Computed values

Aluminum-site yttrium paired with aluminum-site scandium in 2H-aluminum nitride (charge -1, spin 1/2, about C1 symmetry, nucleus: N with 4 Al at 1.87 to 1.93 Å, 3.62 Å from the atom with the most spin) was studied in DFT-HSE06, where its ¹⁴N HFC principal value A<sub>ii</sub> (lowest in magnitude) equals 14.1 MHz, its ¹⁴N principal hyperfine coupling constant (middle by magnitude) equals 14.2 MHz, its largest-magnitude principal component of the nitrogen-14 hyperfine interaction equals 16.7 MHz and its core polarisation term of the ¹⁴N isotropic HFCC equals -0.46 MHz.